Simulation summary

| Formula | Symmetry | Functional | Result |
|---|---|---|---|
| Ti2Pt9Au | P4/mmm, no. 123 | r2SCAN | interband contribution to ε2 at 3 eV 22; interband contribution to ε2 at 5 eV 5.9 |
| YMg2Cu4 | I4/mmm, no. 139 | r2SCAN | interband contribution to ε2 at 3 eV 11; interband contribution to ε2 at 5 eV 4.4 |
| Ca2Ni2Ge3 | Cmcm, no. 63 | r2SCAN | interband contribution to ε2 at 0.5 eV 36; interband contribution to ε2 at 0.75 eV 25; interband contribution to ε2 at 1 eV 23; interband contribution to ε2 at 1.25 eV 25; interband contribution to ε2 at 1.5 eV 21; interband contribution to ε2 at 2 eV 12 |
| PdBr3F | C2/m, no. 12 | r2SCAN | interband contribution to ε2 at 3 eV 4.5; interband contribution to ε2 at 5 eV 2.4 |
| Mg2Au6ZnAl | P-1, no. 2 | r2SCAN | interband contribution to ε2 at 3 eV 8.2; interband contribution to ε2 at 5 eV 4.4 |
| Ni4Pt5Zn | P4/mmm, no. 123 | r2SCAN | interband contribution to ε2 at 0.5 eV 84; interband contribution to ε2 at 0.75 eV 51; interband contribution to ε2 at 1 eV 36; interband contribution to ε2 at 1.25 eV 29; interband contribution to ε2 at 1.5 eV 30; interband contribution to ε2 at 2 eV 20 |
| ZrCo2B2 | P21/m, no. 11 | r2SCAN | interband contribution to ε2 at 3 eV 13; interband contribution to ε2 at 5 eV 9.6 |
| Mo2Rh9Pd | P4/mmm, no. 123 | r2SCAN | interband contribution to ε2 at 0.5 eV 107; interband contribution to ε2 at 0.75 eV 117; interband contribution to ε2 at 1 eV 99; interband contribution to ε2 at 1.25 eV 83; interband contribution to ε2 at 1.5 eV 75; interband contribution to ε2 at 2 eV 44 |
| SrIr2Ga5 | Immm, no. 71 | r2SCAN | interband contribution to ε2 at 0.5 eV 47; interband contribution to ε2 at 0.75 eV 43; interband contribution to ε2 at 1 eV 37; interband contribution to ε2 at 1.25 eV 24; interband contribution to ε2 at 1.5 eV 22; interband contribution to ε2 at 2 eV 17 |
| TlLa5Te4 | I4/m, no. 87 | r²SCAN+rVV10 | interband contribution to ε2 at 3 eV 4.3; interband contribution to ε2 at 5 eV 7.5 |
| YZrIr4 | F-43m, no. 216 | r2SCAN | interband contribution to ε2 at 3 eV 14; interband contribution to ε2 at 5 eV 8.4 |
| Pd3Cu3In2 | Pmmm, no. 47 | r2SCAN | interband contribution to ε2 at 0.5 eV 90; interband contribution to ε2 at 0.75 eV 58; interband contribution to ε2 at 1 eV 34; interband contribution to ε2 at 1.25 eV 22; interband contribution to ε2 at 1.5 eV 17; interband contribution to ε2 at 2 eV 14 |
| YMg9Au3 | C2/m | r2SCAN | interband contribution to ε2 at 3 eV 8.8; interband contribution to ε2 at 5 eV 3.1 |
| Sr2RhAs | Amm2 | r²SCAN+rVV10 | interband contribution to ε2 at 3 eV 7.5; interband contribution to ε2 at 5 eV 5.2 |
| Pd5Al | P-62m, no. 189 | r2SCAN | interband contribution to ε2 at 0.5 eV 79; interband contribution to ε2 at 0.75 eV 55; interband contribution to ε2 at 1 eV 50; interband contribution to ε2 at 1.25 eV 39; interband contribution to ε2 at 1.5 eV 27; interband contribution to ε2 at 2 eV 18 |
| Ca2CoRu3Si4 | P-4m2 | r2SCAN | interband contribution to ε2 at 3 eV 11; interband contribution to ε2 at 5 eV 6.7 |
| HfRuPdGa | I-4m2, no. 119 | r2SCAN | interband contribution to ε2 at 0.5 eV 25; interband contribution to ε2 at 0.75 eV 17; interband contribution to ε2 at 1 eV 15; interband contribution to ε2 at 1.25 eV 18; interband contribution to ε2 at 1.5 eV 19; interband contribution to ε2 at 2 eV 18 |
| HfNiPdAl | P63mc, no. 186 | r2SCAN | interband contribution to ε2 at 0.5 eV 24; interband contribution to ε2 at 0.75 eV 28; interband contribution to ε2 at 1 eV 28; interband contribution to ε2 at 1.25 eV 17; interband contribution to ε2 at 1.5 eV 15; interband contribution to ε2 at 2 eV 9.4 |
| SrVCoAs2 | I-4m2 | r2SCAN | interband contribution to ε2 at 3 eV 10; interband contribution to ε2 at 5 eV 8.8 |
| Sr2NiRuO6 | Fm-3m, no. 225 | r²SCAN+U | interband contribution to ε2 at 3 eV 4.0; interband contribution to ε2 at 5 eV 3.9 |
| Sr3Ag9Ga2 | Immm, no. 71 | r2SCAN | interband contribution to ε2 at 0.5 eV 91; interband contribution to ε2 at 0.75 eV 67; interband contribution to ε2 at 1 eV 45; interband contribution to ε2 at 1.25 eV 26; interband contribution to ε2 at 1.5 eV 20; interband contribution to ε2 at 2 eV 12 |
| Mg2Pd3Hg | Cmmm | r2SCAN | interband contribution to ε2 at 3 eV 7.3; interband contribution to ε2 at 5 eV 4.8 |
| Ti5MnIr4 | P4/mmm, no. 123 | r2SCAN | interband contribution to ε2 at 3 eV 23; interband contribution to ε2 at 5 eV 15 |
| CuAu6Al2 | Fmmm, no. 69 | r2SCAN | interband contribution to ε2 at 3 eV 8.2; interband contribution to ε2 at 5 eV 4.9 |
| LaAu8Ga4 | I4/mmm, no. 139 | r2SCAN | interband contribution to ε2 at 0.5 eV 91; interband contribution to ε2 at 0.75 eV 73; interband contribution to ε2 at 1 eV 57; interband contribution to ε2 at 1.25 eV 38; interband contribution to ε2 at 1.5 eV 30; interband contribution to ε2 at 2 eV 17 |
| CaLaRh2In4 | Amm2, no. 38 | r2SCAN | interband contribution to ε2 at 3 eV 15; interband contribution to ε2 at 5 eV 7.7 |
| La3NiSn3Ge2 | P-62m, no. 189 | r2SCAN | interband contribution to ε2 at 0.5 eV 90; interband contribution to ε2 at 0.75 eV 44; interband contribution to ε2 at 1 eV 27; interband contribution to ε2 at 1.25 eV 25; interband contribution to ε2 at 1.5 eV 30; interband contribution to ε2 at 2 eV 25 |
| Pa5Zr | C2/m, no. 12 | r2SCAN | interband contribution to ε2 at 3 eV 19; interband contribution to ε2 at 5 eV 10 |
| Y2Rh2Cu | Immm, no. 71 | r2SCAN | interband contribution to ε2 at 0.5 eV 33; interband contribution to ε2 at 0.75 eV 42; interband contribution to ε2 at 1 eV 30; interband contribution to ε2 at 1.25 eV 19; interband contribution to ε2 at 1.5 eV 20; interband contribution to ε2 at 2 eV 16 |
| Mg4AgAu15 | P4/mmm, no. 123 | r2SCAN | interband contribution to ε2 at 3 eV 8.6; interband contribution to ε2 at 5 eV 4.2 |
| AsTe | I4/mmm, no. 139 | r²SCAN+rVV10 | interband contribution to ε2 at 3 eV 7.2; interband contribution to ε2 at 5 eV 3.3 |
| Mg4PdAg5 | C2/m, no. 12 | r2SCAN | interband contribution to ε2 at 0.5 eV 72; interband contribution to ε2 at 0.75 eV 27; interband contribution to ε2 at 1 eV 13; interband contribution to ε2 at 1.25 eV 6.2; interband contribution to ε2 at 1.5 eV 3.7; interband contribution to ε2 at 2 eV 3.5 |